Calculated properties

Formula & Space group & Functional & Remark & Result \\
\hline
BeCu2SnSeS3 & P1 & r2SCAN & - & mh* (harmonic average over directions) 0.412 m₀; highest phonon frequency at q = 0 for the cell used in the calculation 502.2 cm-1; mixing enthalpy with respect to I-4 BeCu2SnSe4 and I-4 BeCu2SnS4 4.323 meV atom⁻¹ \\
ordered Mg0.75Zn0.25Se & P-43m & r2SCAN & - & mh* (harmonic average over directions) 0.488 m₀; mixing enthalpy with respect to F-43m ZnSe and F-43m MgSe 11.57 meV atom⁻¹ \\
Mg2InSbO6 & R3 & SCAN & doubtful & mh* (harmonic average over directions) 2.856 m₀ \\
Ag2AuTlTiTe4 & P-42m & r2SCAN & doubtful & mh* (harmonic average over directions) 0.434 m₀ \\
PbZnSSe & P63mc & GLLB-SC & - & mh* (harmonic average over directions) 0.680 m₀ \\
In2AlGaS2Se2 & Pm & r2SCAN+D3(BJ) & - & mh* (harmonic average over directions) 0.391 m₀; highest phonon frequency at q = 0 for the cell used in the calculation 393.0 cm-1; mixing enthalpy with respect to Pm InGaSSe and Pm InAlSSe 3.141 meV atom⁻¹ \\
AuN2Te & P-1 & LDA & - & mh* (harmonic average over directions) 1.648 m₀ \\
In4Al2PAs5 & P3m1 & revTPSS & - & mh* (harmonic average over directions) 0.116 m₀ \\
BaMgAg2V2O8 & P-3 & HLE16 & doubtful & mh* (harmonic average over directions) 5.075 m₀ \\
CsRb2Cl3 & P-3m1 & LDA & doubtful & mh* (harmonic average over directions) 1.661 m₀ \\
LiMgTlO3 & Imm2 & rSCAN & - & mh* (harmonic average over directions) 1.854 m₀ \\
Be2SnSiP4 & I-4 & r2SCAN & - & mh* (harmonic average over directions) 0.271 m₀ \\